crystal; space group; system; method; surface energy [J/m²]
Pd5Te (palladium telluride); C2/m; (010)-oriented surface, 11.9 Å thick; PET-OMat-S (machine-learned potential); 1.3